DFT results

Pd2Au5Ag (space group Pbam)
functional: r2SCAN+SOC
density of states within about 0.4 eV of the Fermi energy: 0.332 states/eV per atom

Zr2PtGe2 (space group #127), neutral missing Pt atom, 30-atom cell
functional: optB88-vdW
remark: doubtful: the average over energy may be far from the value at the Fermi level itself, and can even change the other way
density of states within about 0.4 eV of the Fermi energy: 0.542 states/eV per atom

TaMo2Se2Te4 (space group #156)
functional: rev-vdW-DF2
density of states within about 0.4 eV of the Fermi energy: 0.505 states/eV per atom

ScTi2Al4 (space group I4/mmm)
functional: vdW-DF2
density of states within about 0.4 eV of the Fermi energy: 0.937 states/eV per atom

Pd2NiAu (space group #123)
functional: LDA
density of states within about 0.4 eV of the Fermi energy: 1.250 states/eV per atom
maximum local spin moment: 0.759 μ_B

Au5AgSb (space group #123), As at the Sb position, 1 in 4
functional: r2SCAN+SOC
density of states within about 0.4 eV of the Fermi energy: 0.367 states/eV per atom

SrPt3 (space group #166)
functional: HSE03
density of states within about 0.4 eV of the Fermi energy: 0.477 states/eV per atom

Hf5C4N (space group #12)
functional: optB88-vdW
density of states within about 0.4 eV of the Fermi energy: 0.157 states/eV per atom

MgCu8In3 (space group #8)
functional: optB88-vdW
density of states within about 0.4 eV of the Fermi energy: 0.346 states/eV per atom

La2BiO2 (space group #139), Ag at the Bi position, 1 in 5
functional: GGA-PBEsol
density of states within about 0.4 eV of the Fermi energy: 0.199 states/eV per atom

Mn2Pd3Au6 (space group #12)
functional: HSE
density of states within about 0.4 eV of the Fermi energy: 0.272 states/eV per atom
near-EF spin polarization: -14.32 %
maximum local spin moment: 4.494 μ_B

V5Rh4Pd (space group P4/mmm), Ti substituting for V (site 1 of 3), 20% Ti
functional: HSE
remark: doubtful: the k-mesh, or the interpolation on it, may be too coarse
density of states within about 0.4 eV of the Fermi energy: 0.782 states/eV per atom

CaTl3 (space group #221), neutral Tl-on-Ca antisite defect, 32-atom cell
functional: SG4
density of states within about 0.4 eV of the Fermi energy: 0.530 states/eV per atom

NbPdGe (space group #62)
functional: MS1
density of states within about 0.4 eV of the Fermi energy: 0.549 states/eV per atom

UFe5Si3 (space group #123), neutral missing Fe atom (14-fold site), 36-atom cell
functional: r²SCAN
remark: doubtful
density of states within about 0.4 eV of the Fermi energy: 0.703 states/eV per atom
near-EF spin polarization: -32.53 %
total spin moment per cell: 13.44 μ_B
maximum local spin moment: 2.627 μ_B

Pd5InGe (space group #123)
functional: GGA-PBEsol
density of states within about 0.4 eV of the Fermi energy: 0.415 states/eV per atom

AlGa2PAs2 (space group #12)
functional: LDA
density of states within about 0.4 eV of the Fermi energy: 0.463 states/eV per atom

Na6CdGe2 (space group C2/m), In substituting for Cd, 1 in 4
functional: r2SCAN+SOC
density of states within about 0.4 eV of the Fermi energy: 0.193 states/eV per atom

BiNiF6 (space group #148), Ge at the Bi position, 1 in 4
functional: r2SCAN+rVV10
remark: doubtful: the cell isn't fully relaxed
density of states within about 0.4 eV of the Fermi energy: 0.226 states/eV per atom
near-EF spin polarization: 5.88 %
total spin moment per cell: 6.087 μ_B
maximum local spin moment: 1.920 μ_B

CuPS (space group Pnma)
functional: GGA-PBEsol
density of states within about 0.4 eV of the Fermi energy: 0.122 states/eV per atom

W3Mo2GeSi9 (space group #42)
functional: GGA-PBEsol
density of states within about 0.4 eV of the Fermi energy: 0.137 states/eV per atom

Pt2Al3 (space group #12)
functional: HSE
density of states within about 0.4 eV of the Fermi energy: 0.158 states/eV per atom

Ca2Mg3La (space group P4/mmm), Sr substituting for La, 1 in 4
functional: r²SCAN
density of states within about 0.4 eV of the Fermi energy: 0.879 states/eV per atom

Mn3FeNi12 (space group #65), neutral missing Ni atom (site 3 of 5), 32-atom cell
functional: r2SCAN+rVV10
density of states within about 0.4 eV of the Fermi energy: 0.613 states/eV per atom
near-EF spin polarization: -38.87 %
total spin moment per cell: 43.39 μ_B
maximum local spin moment: 3.695 μ_B